[r²SCAN] Cu3Nb2O8 (P-1), Cr-on-Cu substitution (CrCu) (site 1 of 2), 1/6 substitution (remark: not the ground state): lattice constant a = 5.196 angstrom, b = 5.611 angstrom, c-axis lattice parameter = 5.884 angstrom, ⟨d_NN⟩ (dopant site, 4-fold coordination) = 1.955 angstrom, per-atom volume change ΔV/V_0 = -3.236 %
[MS1] Sr4RuFe3O12 (P4/mmm): DOS within ~0.4 eV of E_F = 0.193 states/eV per atom, spin polarization near the Fermi level = 13.48 %, highest spin magnetic moment among all atomic sites = 3.898 Bohr magnetons
[GGA-PBEsol] AlB2-type titanium diboride: DOS within ~0.2 eV of E_F = 0.135 states/eV per atom
[r²SCAN] La6Sb2AsTe3 (P-1): DOS within ~0.4 eV of E_F = 0.442 states/eV per atom
[HSE06+D3(BJ)] La3Y2Se6 (C2/m), Te substituting for Se (next to 3 Y), 1 in 18: ΔE_sub = 0.9 eV
[GGA-PBEsol] Ga3NPSb (P3m1): lowest q = 0 optical phonon frequency ν_opt (minus sign if imaginary) = 44.62 1/cm
[r2SCAN+SOC] Au4Cu4Ge (I4/mmm) (remark: doubtful: it includes the strain energy of another functional's geometry): E_f = 0.1 eV per atom
[HSE] Pt6Ir4AlCo (Amm2) (remark: not the ground state; doubtful): atomic volume = 15 A^3/atom
[GGA-PBEsol] ZrTi7O4 (P3m1): calculated energy band gap = 0.0 eV
[r²SCAN] InSc2AlO6 (Cm): electron effective mass m* = 0.53 m0
[OFR2] Co4Sb4Te3S (P1) (remark: doubtful: it includes the strain energy of another functional's geometry): E_mix (ref. CoSbS and CoSbTe, both P21/c) = 41.42 meV per atom
[HSE] In2Ga3AlN6 (R3), C-on-N substitution (CN) (site 4 of 4), 1/12 substitution: calculated largest eigenvalue gap in the neighborhood of the Fermi level = 0.936 eV, calculated gap between the highest occupied and lowest unoccupied levels = 0.759 eV, total spin moment per cell = 1 Bohr magnetons, highest spin magnetic moment among all atomic sites = 0.304 Bohr magnetons
[HISS] Ta3RhCo8 (P2/m), Sc-on-Ta substitution (ScTa) (next to 12 Co), 1/6 substitution: DOS within ~0.4 eV of E_F = 0.233 states/eV per atom
[GGA-PBEsol] SrCuIn3 (I4mm), (100) surface, 6.7 Å film: calculated energy band gap = 0.0 eV
[v2-sregTM] B2 cobalt monosilicide, Ti-on-Co substitution (TiCo), doped with 6.25% titanium: DOS within ~0.4 eV of E_F = 0.475 states/eV per atom, spin polarization near the Fermi level = -31.11 %, total spin moment per cell = 10.46 Bohr magnetons, highest spin magnetic moment among all atomic sites = 0.825 Bohr magnetons
[mTASK] MgAg2SiTe3S (Cm): electron effective mass m* = 0.28 m0